DFT results

PET-OMat-S (machine-learned potential) predicts that a neutral Y vacancy in Y3NiZn2Al3 (P-62m) (27-atom cell, from the pure elements) has a formation energy of 3.02 eV.